First-principles data

compound	symmetry	theory	per-atom electron population of the occupied Mn(3d) states	DOS-weighted average of E − E_F over occupied Mn 3d states [eV]	per-atom electron population of the occupied Pd(4d) states	DOS-weighted average of E − E_F over occupied Pd 4d states [eV]	per-atom electron population of the occupied S(3p) states	DOS-weighted average of E − E_F over occupied S 3p states [eV]
Mn4PdS8	No. 12	DFT (r2SCAN)	5.3	-3.73	8.9	-3.33	4.6	-3.78